Calculated properties

BaAg2SnSe4 in Ama2 was studied in r2SCAN+rVV10, where its field gradient Vzz (Sn) equals -6.05 ×10²¹ V/m² and its field gradient's asymmetry (Sn) equals 0.34.
Within r2SCAN+rVV10, Cs6PbSe4 in P6_3mc is found to have a field gradient Vzz (Pb) of -4.47 ×10²¹ V/m² and a field gradient's asymmetry (Pb) of 0.00.
KMgRhF6 in Imma was studied in DFT-r2SCAN, where its field gradient Vzz (K) equals 0.76 ×10²¹ V/m², its field gradient's asymmetry (K) equals 0.89, its quadrupole coupling size (K) equals 1.11 MHz, its highest NQR line (K) equals 0.622 MHz, its field gradient Vzz (Mg) equals -1.86 ×10²¹ V/m² and its field gradient's asymmetry (Mg) equals 0.02.
Sc4PdPtCu2 in R-3m was studied in DFT-r2SCAN, where its field gradient Vzz (Pd) equals -0.30 ×10²¹ V/m², its field gradient's asymmetry (Pd) equals 0.00, its quadrupole coupling size (Pd) equals 4.83 MHz, its highest NQR line (Pd) equals 1.45 MHz, its field gradient Vzz (Cu) equals -0.07 ×10²¹ V/m² and its field gradient's asymmetry (Cu) equals 0.00.
Cs2TlAsF6 in Fm-3m was studied in DFT-r2SCAN, where its field gradient Vzz (Cs) equals 0.00 ×10²¹ V/m², its field gradient Vzz (Tl) equals 0.00 ×10²¹ V/m², its field gradient Vzz (As) equals 0.00 ×10²¹ V/m², its field gradient Vzz (F) equals 7.99 ×10²¹ V/m² and its field gradient's asymmetry (F) equals 0.00.
Within DFT-r2SCAN, LaCrO4Cl in C2/m is found to have a field gradient Vzz (La) of 0.70 ×10²¹ V/m², a field gradient's asymmetry (La) of 0.59, a quadrupole coupling size (La) of 3.50 MHz, a highest NQR line (La) of 0.723 MHz, a field gradient Vzz (Cr) of 3.32 ×10²¹ V/m² and a field gradient's asymmetry (Cr) of 0.31.
Within r2SCAN+U+rVV10, (NH4)2FeF5·H2O in Pbcn is found to have a field gradient Vzz (O) of -13.2 ×10²¹ V/m², a field gradient's asymmetry (O) of 0.57, a quadrupole coupling size (O) of 8.17 MHz and a highest NQR line (O) of 2.32 MHz.
CaCuP2O7 in P-1 was studied in r2SCAN+U, where its field gradient Vzz (Ca) equals 2.63 ×10²¹ V/m², its field gradient's asymmetry (Ca) equals 0.79, its quadrupole coupling size (Ca) equals 2.59 MHz, its highest NQR line (Ca) equals 0.519 MHz, its field gradient Vzz (Cu) equals -18.0 ×10²¹ V/m² and its field gradient's asymmetry (Cu) equals 0.11.
Rh2PtZn8 in Immm was studied in DFT-r2SCAN, where its field gradient Vzz (Rh) equals 5.12 ×10²¹ V/m² and its field gradient's asymmetry (Rh) equals 0.35.
Hf2RhAl3 in R-3m was studied in DFT-r2SCAN, where its field gradient Vzz (Hf) equals -2.03 ×10²¹ V/m², its field gradient's asymmetry (Hf) equals 0.00, its quadrupole coupling size (Hf) equals 166 MHz, its highest NQR line (Hf) equals 35.5 MHz, its field gradient Vzz (Rh) equals 4.44 ×10²¹ V/m² and its field gradient's asymmetry (Rh) equals 0.00.
Ti5MnCo6 in Cmmm was studied in DFT-r2SCAN, where its field gradient Vzz (Mn) equals 0.35 ×10²¹ V/m², its field gradient's asymmetry (Mn) equals 0.04, its quadrupole coupling size (Mn) equals 2.82 MHz and its highest NQR line (Mn) equals 0.844 MHz.
Within r2SCAN+rVV10, Y6Bi2AsTe3 in C2/m is found to have a field gradient Vzz (Bi) of 4.78 ×10²¹ V/m², a field gradient's asymmetry (Bi) of 0.69, a quadrupole coupling size (Bi) of 48.8 MHz, a highest NQR line (Bi) of 7.80 MHz, a field gradient Vzz (As) of -2.61 ×10²¹ V/m² and a field gradient's asymmetry (As) of 0.09.